First-principles data

At the PBEsol level, a TiMoN(100) slab in I4̄m2 (8.4 Å thick film) shows an average distance from each atom to its closest neighbor of 2.032 Å, a film thickness t from the outermost nuclear positions of 6.808 Å and a separation of the closest pair of atoms of 1.984 Å. At the r2SCAN level, a CaPd₂Ge₂(100) slab in I4/mmm (4.4 Å thick film) shows a work function φ of 4.07 eV. At the PBEsol level, Co3NiGeSi3 in Pm shows an atomic volume of 11.8 A^3/atom. According to PET-OMat-S (machine-learned potential), a v_Si[0] center (6-fold site) in PdNi₃Ge₂Si₂ in Pm (vs. pure elements, 32 atoms/cell) has a defect formation enthalpy ΔHf of 1.54 eV.